Calculated properties

compound	symmetry	system	method	remark	result
Ir	No. 225	free-standing 1.78 nm thick (111) film, 8 atomic layers, with 7.8 F atoms/nm² adsorbed in an ordered layer on the top face, 300 K, current along [1-21]	PBEsol on rescaled r2SCAN geometries	not checked against measurements	ballistic conductance divided by width (G_b/W) 33.7 G₀/nm; ballistic conductance per unit cross-sectional area 1.48 ×10¹⁵ S/m²; ballistic conductance per unit area normalised by its bulk value 0.729; (σ/τ)/(σ/τ)_bulk at equal constant τ 0.566; ballistic conductance normalized to the clean-film value in the same crystallographic direction 0.881
RuAl	No. 221	free-standing 2.95 nm thick (110) film, 14 atomic layers, 300 K, current along [001]	RPBE on rescaled r2SCAN geometries	not checked against measurements; functionals differ widely on its moments	ballistic conductance divided by width (G_b/W) 45.2 G₀/nm; ballistic conductance per unit cross-sectional area 1.17 ×10¹⁵ S/m²; ballistic conductance per unit area normalised by its bulk value 0.944; (σ/τ)/(σ/τ)_bulk at equal constant τ 0.780